Computed values

amorphous InGaZnO4 (cooled at 3 K/ps), O atom (bonded to 1 In, 2 Ga and 1 Zn; 3.26 Å from the defect) at an O vacancy (charge 0; the missing O was bonded to 3 In; nearest metals In at 1.9 Å, In at 2.0 Å, In at 2.1 Å, Zn at 2.9 Å and Ga at 3.4 Å); r2SCAN meta-GGA (remark: such values missed their lab check; a learned potential made the glass); NQCC C_Q for ¹⁷O: 1.61 MHz; EFG asymmetry parameter η: 0.83